{"formula": "MoS2Te2W", "sg": "P-3m1, no. 164", "xc": "PET-MAD-S 1.6 (machine-learned potential)", "remark": "doubtful: it includes the strain energy of another functional's geometry", "E_f [eV atom⁻¹]": -0.5}